Simulation summary

Calculations on cubic TiFeNiSn (F-43m) with r2SCAN yield a magnetization M of 0.00 Bohr magnetons per atom.

With r2SCAN, we obtain for rhombohedral Zr<sub>2</sub>Co<sub>3</sub>Zn (R-3m) a magnetization M of 0.63 Bohr magnetons per atom.

Calculations on eta-Zr<sub>3</sub>Zn<sub>3</sub>O with r2SCAN yield a magnetization M of 0.05 Bohr magnetons per atom.

With r²SCAN+U, we obtain for Tl2MgVF6 (Fm-3m) a magnetization M of 0.30 Bohr magnetons per atom.

With r²SCAN+rVV10, we obtain for monoclinic Cs<sub>3</sub>PuBr<sub>7</sub> (Cm) a magnetization M of 0.00 Bohr magnetons per atom.

With r²SCAN+U, we obtain for monoclinic K<sub>2</sub>LiPuCl<sub>6</sub> (P2<sub>1</sub>/c) a magnetization M of 0.50 Bohr magnetons per atom.

With r2SCAN, we obtain for orthorhombic Mn<sub>3</sub>P<sub>2</sub> (Pnma) a magnetization M of 0.00 Bohr magnetons per atom.

With r²SCAN+U+rVV10, we obtain for triclinic PbMnGe<sub>2</sub>Cl<sub>8</sub> (P-1) a magnetization M of 0.00 Bohr magnetons per atom.

With r²SCAN+U+rVV10, we obtain for trigonal WMo<sub>2</sub>Cl<sub>12</sub> (P-31m) a magnetization M of 0.00 Bohr magnetons per atom.

With r2SCAN, we obtain for La2MgAl2 (Cmmm) a magnetization M of 0.06 Bohr magnetons per atom.

With r2SCAN, we obtain for tetragonal WCrRh<sub>6</sub> (P4/mmm) a magnetization M of 0.27 Bohr magnetons per atom.

With r²SCAN+U, we obtain for Co6(P3O10)(P2O7)2 (P21/m) a magnetization M of 0.00 Bohr magnetons per atom.